Simulation summary

- a-Si₂N₂O (1.7 NH₂ nm⁻², 3.4 OH nm⁻², 3.4 NH nm⁻²), etch step (*NH)2(*O)Si(OH) + HF(g) + NH3(g) → (*NH)(*O)SiF(OH) + *NH2 + NH3(g) (HF breaking the Si-N back bond, with NH3 as the proton's relay), Si site with initial bond lengths Si-O 1.62, 1.66 Å and Si-N 1.70, 1.73 Å, breaking the 1.73 Å bond, 1.18 nm² cell: rev-vdW-DF2//r2SCAN+rVV10 (remark: r2SCAN+rVV10 missed its lab check on barriers; a higher saddle may lie on the way; its edge-sharing tetrahedra may be unusually reactive; one patch of a glass that a learned potential made; one site of one small amorphous model; the surface is metastable, as it has a lower form) relative TS energy (separated reactants = 0) -0.60 eV, reverse barrier from the adsorbed products 0.64 eV
- otherwise clean InN(10-10), reaction C2H5* → H* + C2H4(g) (β-hydride elimination; the group's β H atom goes to a surface N atom that is three or more bonds from its site) at two bonded surface atoms (In-C2H5 and N-H), 1.61 nm² cell: HSE06-D3(BJ)//r2SCAN+rVV10 (remark: not checked against measurements) net reaction energy to the desorbed, separated products 0.76 eV
- Pd_2/GaAs(110) (clean surface), lowest-energy 3D or upright configuration: r2SCAN+rVV10 r_min(Pd-Pd) within the cluster 2.64 Å, shortest distance to a surface As atom 2.36 Å, sum of the Bader charges of the cluster atoms -0.42 e, ms of the cluster (Hirshfeld, net) 0.0 μB, E_adh, frozen free-cluster reference (positive = bound) 5.51 eV
- α-cristobalite SiO₂(101) slab bearing 4.9 single silanols (≡Si-OH) per square nanometer of surface, band of the O-H stretch of weakly hydrogen-bonded OH bonded to Si (2 modes per cell) at the reacting site after the step O-SiMe3* + HfCl4 → O-HfCl3* + SiMe3Cl (earlier: SiMe3(NMe2) binds at O-H and loses NMe2 as HNMe2), 1.6 nm² surface cell: r2SCAN+rVV10 (remark: not checked against measurements; the product may have lower forms) IR intensity per cell with the field normal to the surface 83 km/mol
- bare Ta(110) surface, Si atom (in C3H9Si; bonded to 3 C, and to 3 Ta of the surface) of the adsorbed product of the step SiHMe3 → SiMe3* + H*, adsorbate coverage of 0.81 per nm²: RPBE ΔSCF on r2SCAN+rVV10 geometries (remark: its lab check passed, but had no case like this; the product may have lower forms) EB(Si 2p3/2) (EF = 0, calibrated to one experimental line) 99.85 eV
- 4-atom tungsten cluster on the bare (110) surface of rutile TiO₂, lowest in energy among the flat-lying isomers: r2SCAN+rVV10 (remark: depends on the slab's thickness) r_min(W-W) within the cluster 2.42 Å, shortest distance to a surface O atom 1.99 Å, sum of the Bader charges of the cluster atoms 2.66 e, ms of the cluster (Hirshfeld, net) 2.0 μB, E_adh, frozen free-cluster reference (positive = bound) 10.00 eV
- Ru (P6₃/mmc), pair of substitutional manganese (replacing ruthenium) and interstitial hydrogen atoms, cell with 96 lattice sites, defect–defect distance 1.91 Å, 4 bridging host atoms, H 5-fold coordinated to Ru: r²SCAN (remark: not checked against measurements; the functionals find different magnetic states; this functional magnetizes the host in some of these cells, perhaps spuriously) binding energy (positive for attraction) 0.094 eV
- AlOs (Pm3̄m), substitutional Fe on the Al site: RPBE on r2SCAN geometries (remark: not checked against measurements) heat of solution of iron (references: bulk Fe and bulk Al) 0.88 eV